Calculated properties

[r2SCAN] amorphous InGaZnO4 cooled from the melt at 270 K/ps, O atom (bonded to 1 In, 1 Ga and 1 Zn; 3.43 Å from the defect) at an O vacancy holding one H (charge +1; as H on metal; the missing O was bonded to 1 In, 1 Ga and 2 Zn; nearest metals Ga at 1.9 Å, Zn at 2.0 Å, In at 2.1 Å, Zn at 2.6 Å and Ga at 3.5 Å) (remark: such values missed their lab check; a learned potential made the glass): ¹⁷O quadrupole coupling C_Q (eQV_zz/h) = 5.60 MHz, EFG tensor asymmetry = 0.30